Computed values

## Ta3VPt8Ni4 in I222
N12 results
remark: doubtful: it includes the strain energy of another functional's geometry
TaPt2Ni–VPt2Ni mixing energy (I-4m2 endmembers as reference): 3.893 meV atom⁻¹